Computed values

Zr5TiGa2C2 [Amm2]
functional: DFT-r2SCAN
electronic density of states near the Fermi level (within about 0.2 eV): 0.666 states/eV per atom
modulus of rigidity (Hill average): 93.04 GPa
Hill-averaged Young's modulus: 228.6 GPa
Poisson's ratio from the Hill-averaged bulk and shear moduli: 0.229
longitudinal wave speed c_L in a polycrystal: 6.416 km s⁻¹
polycrystalline transverse sound velocity: 3.806 km s⁻¹

hexagonal Rh-Al compound RhAl3 [#194]
functional: DFT-HSE06
electronic density of states near the Fermi level (within about 0.2 eV): 0.142 states/eV per atom